MoTe4Br, sheet, +2% uniaxial strain in its plane, at right angles to a shortest lattice vector, other dimensions held
functional: DFT (r2SCAN)
theoretical E$_{g}$: 1.26 eV

cubic perovskite PbHfO$_{3}$
functional: PW91
remark: doubtful
directionally averaged hole effective mass (harmonic mean): 1.695 m_0

CoNi$_{2}$Cu [I$\bar{4}$m2, no. 119]
functional: DFT-PBEsol
mean density of states in a window of roughly ±0.2 eV centred on E$_{F}$: 1.085 states/eV per atom
Fermi velocity averaged over the Fermi surface: 2.532 10⁵ m/s
spin polarisation near the Fermi level: -68.72 %
largest local magnetic moment (spin contribution): 1.664 Bohr magnetons
ħω_p (directional average): 5.839 eV
intraband plasma frequency ω$_{p}$ (E ∥ ab): 6.033 eV

HfZrO$_{4}$ [P$\bar{4}$m2, no. 115]
functional: DFT-PBE
atomic volume: 11.4 Å³/atom

MnO [I-4m2]
functional: hybrid DFT (HSE06)
largest local magnetic moment (spin contribution): 3.799 Bohr magnetons
experimental value: MnO (Fm-3m): ordered moment 4.58 μB (for Mn)

Nb2CN [Imma]
functional: DFT-PBEsol
remark: doubtful: it includes the strain energy of another functional's geometry
energy relative to the P4/mmm ordering: -16.24 meV per atom

SrCa$_{2}$F$_{6}$ [P$\bar{3}$m1, no. 164], under biaxial strain of -3.6% in the (0001) plane, other dimensions fixed
functional: DFT-PBEsol
mean nearest-neighbour (NN) spacing: 2.314 Å
shortest F nearest-neighbour distance: 2.297 Å
longest F bond length in the first coordination shell: 2.679 Å

ZrSnS$_{2}$Se$_{2}$, atomically thin sheet, ε$_{biax}$ = +2% in plane
functional: RPBE
valence band maximum below the vacuum level: 6.32 eV